Simulation summary

r2SCAN run on Tm2Co7B3 in P6/mmm, hexagonal finished: ħω_p = 2.22 eV, root mean square (RMS) electron velocity on the Fermi surface = 2.39 ×10⁵ m/s, ρ·λ = 27.7 ×10⁻¹⁶ Ω m², lowest Drude plasma frequency = 1.87 eV, largest principal value of ωp = 2.80 eV, ρλ product along the best axis = 22.7 ×10⁻¹⁶ Ω m²
r2SCAN run on Ca2YAg in P4mm, tetragonal finished: stiffness coefficient c33 = 35.8 GPa
r2SCAN+rVV10 run on BaCaSnSb2 in Cmc2_1, orthorhombic finished: Ba root mean square displacement (1D RMSD) at 0 K = 0.043 angstrom, Ca root mean square displacement (1D RMSD) at 0 K = 0.062 angstrom, Sn root mean square displacement (1D RMSD) at 0 K = 0.046 angstrom, Sb root mean square displacement (1D RMSD) at 0 K = 0.045 angstrom
r2SCAN run on a-Al2Ba2O5 on top of 4H-SiC (remark: a learned potential made the glass) finished: gate insulator density ρ_ins = 4.263 g cm⁻³, ε_inf (insulator) = 2.956
GW (G₀W₀@r2SCAN) run on Ag2W2O7 in P-1, triclinic finished: calculated band gap Eg = 3.24 eV
r2SCAN+rVV10 with HSE06 band edges run on K3NbSe4 in Pnma, Tm on K's site, site 8d at 0.06 0.55 0.29 (remark: further charges may be stable; 4f levels left out) finished: (0/+) thermodynamic transition level below the conduction band edge = 0.66 eV
r2SCAN run on non-crystalline Fe78B12Zr10 (remark: a learned potential made the glass; the density missed its lab check) finished: E-modulus = 123.240 GPa, mean coordination by solid-angle shells = 12.305, mean bond length by solid-angle shells = 2.586 Å
r2SCAN+rVV10 run on PaCl3 in Cmcm, orthorhombic finished: mean atoms-in-molecules (AIM) basin volume for Pa = 20.9 Å³, mean atoms-in-molecules (AIM) basin volume for Cl = 28.3 Å³